crystal; space group; method; remark; result
rhombohedral NiVCl₆; R3̄, No. 148; r2SCAN+U; -; "calculated density 3.21 g/cm³; energy relative to the most stable decomposition products 105 meV/atom"
orthorhombic FeHPO₃; Pmn2₁, No. 31; r2SCAN+U; -; formation energy from the elements -1.69 eV/atom
triclinic Li₂Er₂Cr₄O₁₅; P1, No. 1; r2SCAN+U; 4f levels left out; calculated VBM–CBM gap 0.76 eV
orthorhombic RbCa₂InBr₆; Amm2, No. 38; DD-r2SCANH with spin-orbit coupling; -; calculated VBM–CBM gap 5.38 eV
cubic CuCo₃Os₄O₁₂; Im3̄, No. 204; r2SCAN; -; average volume per atom 10.3 A^3/atom
tetragonal Ba₅O₂S₃; I4/mmm, No. 139; r2SCAN+rVV10; -; average volume per atom 31.2 A^3/atom
trigonal FeGa₂F₉; P3̄m1, No. 164; r2SCAN+U; -; average volume per atom 13.7 A^3/atom
hexagonal Zr₂Os₃Al; P6₃/mmc, No. 194; r2SCAN; -; average volume per atom 16.7 A^3/atom